Computed values

compound & space group & functional & electronic density of states near the Fermi level (within about 0.4 eV) [states/eV per atom] \\
\hline
ordered Zr$_{0.25}$Ti$_{0.75}$N & Pm-3m & vdW-DF-cx & 0.423 \\